Computed values

Within scalar-relativistic CCSD(T), a neutral Se atom interacting with a neutral Au atom in vacuum (lowest electronic state found, classical scattering by the repulsive part of the potential, by centre-of-mass energy) (remark: not checked against measurements) is found to have a momentum-transport cross section for collisions at 100 eV of 4.86 Å², a momentum-transport cross section for collisions at 300 eV of 3.21 Å², a momentum-transport cross section for collisions at 1000 eV of 1.84 Å² and a momentum-transport cross section for collisions at 3000 eV of 1.01 Å².